Simulation summary

Al3Te2Se2 (C2/m), +1.5% biaxial strain in the (100) plane by GGA-PBEsol -> D(E) averaged from about 0.2 eV below to about 0.2 eV above E_F 0.227 states/eV per atom, E(ε) − E(0) 3.270 meV/atom, average in-plane stress (tensile positive) 1.510 GPa
tetragonal Ga3NbTi4 (I4/mmm) by SG4 -> D(E) averaged from about 0.2 eV below to about 0.2 eV above E_F 0.478 states/eV per atom